Calculated properties

Task: estimate the HSE06 result for BaZrSb2O8 [P-3m1] (on the lattice of BaZrP2O8).
Answer: lowest optical phonon at the zone centre (negative if imaginary) -210.6 cm⁻¹

Task: estimate the HSE12 result for YLiSTe [R-3m].
Answer: lowest optical phonon at the zone centre (negative if imaginary) 60.39 cm⁻¹